First-principles data

TiC [R-3m], neutral Ti vacancy, under +3% of biaxial strain in the (111) plane, 32-atom cell by DFT (PBEsol) → average outward breathing displacement of the defect's nearest neighbours 0.071 angstrom, maximum change in position of a host atom 0.072 angstrom
Hf3CN2 (110) [I4/mmm], 6.9 Å thick film by DFT (PBE) → calculated band-gap energy 0.0 eV
Fe2O3 (iron(III) oxide) [R-3c], (0001)-oriented surface, 8.9 Å thick film by DFT (PBE) → largest single-site spin moment (m_max) 3.520 Bohr magnetons
anti-NiAs-type niobium nitride by LAK → density of states N(E) averaged over approximately EF ± 0.4 eV 0.172 states/eV per atom
rocksalt hafnium nitride (001), 9.0 Å thick film by DFT (r2SCAN) (remark: doubtful: it includes the strain energy of another functional's geometry) → surface energy per unit area 1.7 J m-2
GaAlO3 [R-3], substitutional Zn on the Al site (Zn_Al), Zn doping level: 12.5% by DFT (PBE) → unit cell dimension a 4.954 angstrom, c-axis lattice parameter 13.45 angstrom, average nearest-neighbor distance at the 6-coordinate dopant site 2.067 angstrom, volume change per atom 1.376 %
NiCuAl (11-20) [P3m1], 5.4 Å thick film by DFT (PBE) → calculated band-gap energy 0.0 eV
ordered ZnS0.5Se0.5 [P3m1], at a (0001) biaxial strain of +1% by DFT (PBE) → unit cell dimension a 3.982 angstrom, c-axis lattice parameter 6.457 angstrom
TaMoS2Se2 [P3m1], substitutional P on the S site (P_S) (next to 3 Ta), 1 out of 8 by PBE+D3(BJ) → energy of substitution 2.0 eV
InAlGa4N6 [Cm] by HSE06@PBE → calculated band-gap energy 2.6 eV
ordered Sn0.25Si0.75C [P3m1], neutral Sn vacancy (V_Sn), 32-atom cell, chemical potentials of the pure elements by DFT (r2SCAN) (remark: doubtful: it includes the strain energy of another functional's geometry) → E_f 4.2 eV
CdZn5S3Se3 [P3m1], substitutional Sb on the S site (Sb_S) (site 2 of 3), 1 out of 9 by DFT (PBEsol) (remark: doubtful: the moment doesn't fit the electron count, so bands are partly filled on this k-mesh) → cell spin magnetic moment 0.556 Bohr magnetons, largest single-site spin moment (m_max) 0.103 Bohr magnetons